r²SCAN+U+rVV10 predicts that CaCo2Mn4O12 in C2 has a mean Bader basin volume (Ca) of 12.9 Å³, a mean Bader basin volume (Co) of 7.3 Å³, a mean Bader basin volume (Mn) of 6.7 Å³ and a mean Bader basin volume (O) of 12.7 Å³.
r2SCAN meta-GGA gives BaMgTaN3 in Cmcm a mean Bader basin volume (Ba) of 23.4 Å³, a mean Bader basin volume (Mg) of 5.1 Å³, a mean Bader basin volume (Ta) of 10.6 Å³ and a mean Bader basin volume (N) of 16.3 Å³.
r²SCAN+U predicts that CsPu3F10 in C2/m has a mean Bader basin volume (Cs) of 31.6 Å³, a mean Bader basin volume (Pu) of 17.7 Å³ and a mean Bader basin volume (F) of 14.2 Å³.
r2SCAN meta-GGA predicts that Cu2InSn2 in C2/c has a mean Bader basin volume (Cu) of 15.7 Å³, a mean Bader basin volume (In) of 22.9 Å³ and a mean Bader basin volume (Sn) of 25.2 Å³.
r2SCAN meta-GGA gives ScZr2Ag6 in R-3m a mean Bader basin volume (Sc) of 12.2 Å³, a mean Bader basin volume (Zr) of 16.5 Å³ and a mean Bader basin volume (Ag) of 20.6 Å³.
r2SCAN meta-GGA gives V2Pd6Cu in Fmmm a mean Bader basin volume (V) of 9.8 Å³, a mean Bader basin volume (Pd) of 16.2 Å³ and a mean Bader basin volume (Cu) of 11.3 Å³.
r²SCAN+rVV10 gives K2TeBr2Cl4 in I4/m a mean Bader basin volume (K) of 22.4 Å³, a mean Bader basin volume (Te) of 17.6 Å³, a mean Bader basin volume (Br) of 38.3 Å³ and a mean Bader basin volume (Cl) of 31.8 Å³.
r²SCAN+rVV10 predicts that La2AgSb4 in P-4m2 has a mean Bader basin volume (La) of 23.0 Å³, a mean Bader basin volume (Ag) of 21.6 Å³ and a mean Bader basin volume (Sb) of 33.7 Å³.